Crystal	Space group	Method	Computed bandgap [eV]
rhombohedral Sc₂NaAsS₂	R3̄m	r2SCAN meta-GGA	0.45
tetragonal Ga₂GeTe	I4̄2d	HSE06+D3	1.27
rhombohedral AlZnAsSe	R3m	DD-r2SCANH with spin-orbit coupling	2.64
monoclinic Bi₃NaS₅	C2/c	DD-RSH-CAM with spin-orbit coupling	1.33
orthorhombic CaSiAs₂	Pna2₁	HSE06 hybrid DFT	1.99
(NO)(PF6)	I213	HSE06 hybrid DFT	4.75
orthorhombic HgKI₃	Pna2₁	HSE06 hybrid DFT	2.88
Ba2CdAs2	Pm	HSE06 hybrid DFT	0.71